Simulation summary

- Si4O5N2 on Si(001), Si atom (bonded to 4 Si at 2.34 to 2.37 Å; 2.6 Å from the defect's centre; 7.5 Å into the Si from the other interface) at interstitial H (charge -1; 7.9 Å into the Si from the interface) in a stack: HSE06 hybrid DFT (remark: one small model of the interface) IAO atomic charge of silicon in the electronic ground state -0.02 e
- SiO2 film on (11-20)-oriented 4H-SiC, added Si atom (bonded to 3 C at 1.86 to 1.88 Å; 2.4 Å into the 4H-SiC from the interface) at Si on C's site (charge +4; 2.4 Å into the 4H-SiC from the interface) in a stack: HSE06 hybrid DFT (remark: one small model of the interface; includes a wider rearrangement of the stack; atoms move off their sites) IAO atomic charge of silicon in the electronic ground state 0.75 e
- nitrided Si(001)/SiO2 stack, Si atom (bonded to 3 O at 1.61 to 1.62 Å and 1 Cl at 2.00 Å; bonded to the added Cl; 5.6 Å into the amorphous SiO2 from the other interface) at a Si dangling bond (backed by three O) with added Cl (charge 0; 5.7 Å into the amorphous SiO2 from the interface) in a stack: HSE06 hybrid DFT (remark: one small model of the interface) IAO atomic charge of silicon in the electronic ground state 1.67 e